[MACE-MPA-0 (machine-learned potential)] Zr8Rh2FeNi [P4212], -1.5% isotropic strain within the (001) plane: energy relative to the unstrained cell = 5.551 meV/atom, mean in-plane stress, positive in tension = -3.099 GPa
[PET-OMat-S (machine-learned potential)] TaMoC2 [P-6m2], [0001], [11-20] shear strain component = +6.75%: energy relative to the unstrained cell = 25.70 meV/atom, shear stress = 11.24 GPa
[PET-OMat-S (machine-learned potential)] HfZr6In [Amm2], -0.8% uniaxial strain parallel to [001]: energy relative to the unstrained cell = 0.436 meV/atom, uniaxial stress, positive in tension = -0.769 GPa
[GGA-PBEsol] Ba3ZrTi2O9 [Amm2], +0.5% isotropic strain within the (001) plane: energy relative to the unstrained cell = 0.581 meV/atom, mean in-plane stress, positive in tension = 1.699 GPa
[PET-OMAD-S (machine-learned potential)] YAu2Zn5 [Immm], biaxially strained by +1.5% in the (001) plane, cell otherwise fixed: energy relative to the unstrained cell = 4.483 meV/atom, mean in-plane stress, positive in tension = 2.681 GPa
[r²SCAN] MgTiF6 [P-31c], uniaxial [0001] strain of +3%, laterally clamped: energy relative to the unstrained cell = 2.927 meV/atom, uniaxial stress, positive in tension = 3.451 GPa
[r²SCAN] Pd6Se [R-3m], +1% uniaxial strain parallel to [1-100]: energy relative to the unstrained cell = -0.005 meV/atom, uniaxial stress, positive in tension = 0.025 GPa
[GGA-PBEsol] Ba2Au4Zn3Ga [P-4m2], +1.5% isotropic strain within the (001) plane (remark: doubtful): energy relative to the unstrained cell = 0.874 meV/atom
[GGA-PBEsol] Ge2SeTe, sheet, -1.5% biaxial strain in its plane: energy relative to the unstrained cell = 4.627 meV/atom, mean in-plane stress, positive in tension = -1.101 N/m
[MACE-MPA-0 (machine-learned potential)] VFeIrNi [Pmmm], biaxially strained by +1% in the (001) plane, cell otherwise fixed: energy relative to the unstrained cell = 3.880 meV/atom, mean in-plane stress, positive in tension = 4.872 GPa
[rev-vdW-DF2] ordered Hf0.5Zr0.5O2 [P-4m2], -1.2% isotropic strain within the (001) plane: energy relative to the unstrained cell = 5.842 meV/atom, mean in-plane stress, positive in tension = -7.088 GPa
[EAM (force field)] PtCu5Al4 [P3m1], -1.2% biaxial strain in the (0001) plane: energy relative to the unstrained cell = 2.191 meV/atom, mean in-plane stress, positive in tension = -2.114 GPa
[r²SCAN] In5GaAs2Sb4 [Pm], +0.5% uniaxial strain along [010]: energy relative to the unstrained cell = 0.143 meV/atom, uniaxial stress, positive in tension = 0.289 GPa
[GGA-PBEsol] Ba2RhPdSn4 [Amm2], -3% biaxial strain in the (100) plane: energy relative to the unstrained cell = 11.68 meV/atom, mean in-plane stress, positive in tension = -2.407 GPa
[vdW-DF-cx] CuInSn2O6 [R3], uniaxial [11-20] strain of +2%, laterally clamped: energy relative to the unstrained cell = 3.990 meV/atom, uniaxial stress, positive in tension = 4.909 GPa
[GGA-PBEsol] Pb5S2SeTe2 [I4mm], +0.8% isotropic strain within the (110) plane: energy relative to the unstrained cell = 1.137 meV/atom, mean in-plane stress, positive in tension = 0.787 GPa